First-principles data

monoclinic RbSrPS4 (space group P21/m) / r2SCAN+rVV10 / electron m* (∥ b): 0.60 m0 / electron mass 13° off the c-axis: 0.92 m0 / electron mass in a direction 13° away from the perpendicular to the b–c plane: 1.2 m0
scheelite-type thorium germanate / DFT (r2SCAN) / electron eff. mass (ab plane): 0.79 m0 / electron effective mass along the c axis: 0.69 m0
Cu2F5 (space group C2/c) / DFT (r2SCAN) / electron mass in a direction 5° away from the perpendicular to the b–c plane: 0.69 m0 / electron m* (∥ b): 5.4 m0 / electron mass 5° off the c-axis: 12 m0
rhombohedral cesium lead chloride Cs6PbCl8 (space group R-3) / r2SCAN+rVV10 / electron eff. mass (ab plane): 2.0 m0 / electron effective mass along the c axis: 8.5 m0
monoclinic IrSbAs (space group P21/c) / DFT (r2SCAN) / electron effective mass at 11° from the a axis: 0.53 m0 / electron m* (∥ b): 1.1 m0 / electron effective mass at 11° from the normal to the ab plane: 2.0 m0
monoclinic strontium copper indium selenide SrCuInSe3 (space group P21/m) / r2SCAN+rVV10 / electron effective mass at 3° from the a axis: 0.18 m0 / electron m* (∥ b): 0.19 m0 / electron effective mass at 3° from the normal to the ab plane: 0.21 m0
monoclinic C8H7IO (space group Cc) / r2SCAN+rVV10 / electron effective mass at 15° from the a axis: 8.6 m0 / electron m* (∥ b): 23 m0 / electron effective mass at 15° from the normal to the ab plane: 26 m0
rhombohedral aluminum niobium telluride AlNb4Te8 (space group R3m) / r2SCAN+rVV10 / electron eff. mass (ab plane): 1.0 m0 / electron effective mass along the c axis: 1.8 m0